cubic Nb₃Ir [Pm3̄n, No. 223] by HSE => density of states within about 0.4 eV of the Fermi level 0.501 states/eV per atom